Computed values

## Ge11Si (space group P1), neutral Si-on-Ge antisite (site 2 of 6), 36-atom cell, Ge-rich
DFT-HSE06 results
remark: doubtful: it includes the strain energy of another functional's geometry
defect formation energy: -0.02 eV